Calculations on the Sc-doped (10-12)[1-210] symmetric tilt grain boundary in hcp Ru (substitutional at Ru site, 1.46 solute atoms/nm²) with LAK + Landauer transport (remark: the same calculation in r2SCAN missed its lab check on pure metals' clean boundaries; may not be converged) yield a specific resistance added to the clean boundary's of 0.023 fΩ m², a specific resistance of 0.573 fΩ m², a mean electron reflection probability of 50.1 % and a Landauer conductance per area of 0.8738 ×10¹⁵ S/m².
With r2SCAN + Landauer transport, we obtain for Ru at the Σ5(001) twist GB in fcc Cu (substitutional at Cu site, 3.13 solute atoms/nm²) (remark: this method missed its lab check on pure metals' clean boundaries; what a magnetic solute adds depends strongly on the functional; the functionals differ on the solute's moment; may not be converged) a specific resistance added to the clean boundary's of 0.359 fΩ m², a specific resistance of 0.517 fΩ m², a mean electron reflection probability of 36.4 % and a Landauer conductance per area of 0.7033 ×10¹⁵ S/m².
With LAK + Landauer transport, we obtain for a (111) twin grain boundary in MnP-type NiSi decorated with interstitial N atoms (2.63 at/nm² of solute) (remark: the same calculation in r2SCAN missed its lab check on pure metals' clean boundaries; the functionals differ widely on the added resistance; may not be converged) a specific resistance added to the clean boundary's of -0.18 fΩ m², a specific resistance of 1.45 fΩ m², a mean electron reflection probability of 46.8 % and a Landauer conductance per area of 0.3227 ×10¹⁵ S/m².
With LAK + Landauer transport, we obtain for fcc Rh Σ5 (210)[001] symmetric tilt grain boundary with Al segregant (substitutional at Rh site, 3.1 solute atoms/nm²) (remark: the same calculation in r2SCAN missed its lab check on pure metals' clean boundaries; may not be converged) a specific resistance added to the clean boundary's of 0.207 fΩ m², a specific resistance of 0.509 fΩ m², a mean electron reflection probability of 54.7 % and a Landauer conductance per area of 1.074 ×10¹⁵ S/m².
With PBEsol + Landauer transport, we obtain for interstitial B at the Σ11 (113)[1-10] symmetric tilt grain boundary in L12 Al3Sc (0.9 at/nm² of solute) (remark: the same calculation in r2SCAN missed its lab check on pure metals' clean boundaries; may not be converged) a specific resistance added to the clean boundary's of -0.21 fΩ m², a specific resistance of 1.50 fΩ m², a mean electron reflection probability of 46.4 % and a Landauer conductance per area of 0.3085 ×10¹⁵ S/m².
Calculations on interstitial C at the Σ5(210)[001] STGB in CsCl-type NiAl (1.36 at/nm² of solute) with LAK + Landauer transport (remark: the same calculation in r2SCAN missed its lab check on pure metals' clean boundaries; may not be converged) yield a specific resistance added to the clean boundary's of -0.060 fΩ m², a specific resistance of 0.792 fΩ m², a mean electron reflection probability of 44.5 % and a Landauer conductance per area of 0.5625 ×10¹⁵ S/m².
With LAK + Landauer transport, we obtain for the Cu-doped Σ13 (510)[001] symmetric tilt grain boundary of bcc Mo (interstitial occupancy, solute areal density of 3.95×10¹⁴ cm⁻²) (remark: the same calculation in r2SCAN missed its lab check on pure metals' clean boundaries; may not be converged) a specific resistance added to the clean boundary's of 0.123 fΩ m², a specific resistance of 0.748 fΩ m², a mean electron reflection probability of 47.2 % and a Landauer conductance per area of 0.6308 ×10¹⁵ S/m².
Calculations on an interstitial hydrogen impurity at the (011) twin interface in C54 TiSi₂ (0.88 solute atoms nm⁻², cell setting with a shortest and c longest) with LAK + Landauer transport (remark: the same calculation in r2SCAN missed its lab check on pure metals' clean boundaries; may not be converged) yield a specific resistance added to the clean boundary's of -0.032 fΩ m², a specific resistance of 0.779 fΩ m², a mean electron reflection probability of 32.4 % and a Landauer conductance per area of 0.4160 ×10¹⁵ S/m².